Task: estimate the DFT (LDA) result for the (10-10) surface of TaMoN2 (space group P-3m1) (10.0 Å film).
Answer: work function 4.55 eV

Task: estimate the DFT (PBEsol) result for FeNiB2(0 1 0) surface (space group Pmn21) (15.6 Å thick film) (remark: doubtful).
Answer: work function 4.58 eV

Task: estimate the DFT (PBEsol) result for Ti3AgS3(0001) surface (space group P63/mmc) (4.5 Å thick film).
Answer: work function 3.75 eV

Task: estimate the DFT (PBE) result for the (110) surface of HfTi3 (space group Pmmm) (4.9 Å film).
Answer: work function 4.03 eV